An O atom (bonded to 2 In and 2 Zn at 1.93 to 2.16 Å) in InGaZnO4 (amorphous, low density, 5.24 g/cm³) (defect-free, quenched sample 2) was studied in r2SCAN (remark: such values missed their lab check; a learned potential made the glass), where its quadrupole coupling C_Q of ¹⁷O equals 2.24 MHz and its field-gradient asymmetry η equals 0.68.